KNaAg<sub>2</sub>Se<sub>2</sub> (space group P-3m1) by PBEsol => lowest zone-centre optic mode frequency (negative when imaginary) 45.89 cm⁻¹